Q: What does r2SCAN give for La$_{8}$Bi$_{7}$O$_{32}$As (space group P2)?
A: The bulk modulus is 118 GPa.

Q: What does r2SCAN give for Hf$_{5}$Pb$_{2}$N$_{4}$ (space group P$\bar{6}$m2)?
A: The net magnetic moment is 0.00 μB/atom.

Task: estimate the r2SCAN result for GaZr$_{4}$Si$_{3}$ (space group Cm).
Answer: net magnetic moment 0.00 μB/atom

Task: estimate the r2SCAN result for the (110) surface of Nd7Sc8ThO24 (space group Pm).
Answer: surface energy 1.21 J/m2

Task: estimate the r2SCAN+rVV10 result for HfNCl (space group R$\bar{3}$m).
Answer: formation energy -2.21 eV/atom

Q: What does r2SCAN give for Cu6PtO8 (space group Immm)?
A: The bulk modulus is 138 GPa.

Task: estimate the r2SCAN result for the Al$_{2}$Pt$_{3}$Pd$_{2}$ (2 1 1) surface (space group Ibam).
Answer: work function 4.82 eV

Q: What does r2SCAN give for Fe$_{3}$Te$_{4}$ (space group R$\bar{3}$)?
A: The density is 6.88 g/cm³, the energy above competing phases is 74 meV/atom, the cohesive energy is 3.33 eV/atom and the states at Fermi level is 0.41 per eV per atom.

Q: What does r2SCAN+U give for the MnLa$_{2}$O$_{4}$ (1 0 0) surface (space group P4$_{2}$/ncm) (another cut)?
A: The surface energy is 0.83 J/m2.

Task: estimate the HSE06 result for PaLaO$_{4}$ (space group P4/mmm).
Answer: theoretical band gap 3.88 eV

Q: What does r2SCAN give for Ti$_{3}$CN$_{2}$ (space group Immm)?
A: The net magnetic moment is 0.00 μB/atom.

Q: What does r2SCAN+rVV10 give for the MgGe$_{2}$Te$_{2}$ (01$\bar{1}$1) surface (space group P$\bar{3}$m1)?
A: The surface energy is 0.52 J/m2.

Q: What does r2SCAN+U give for VNiO$_{4}$ (space group C2/c) (element: O)?
A: The energy of a vacancy of O in a face is -0.47 eV.

Q: What does r2SCAN give for NdMgAlGeTe2 (space group R-3m)?
A: The shear modulus is 18 GPa and the Young's modulus is 45 GPa.

Q: What does r2SCAN give for CrReB4 (space group Pmma)?
A: The volume is 8.6 Å³/atom.

Task: estimate the r2SCAN result for Pt$_{3}$Ca$_{4}$ (space group I$\bar{4}$3d).
Answer: formation energy -0.87 eV/atom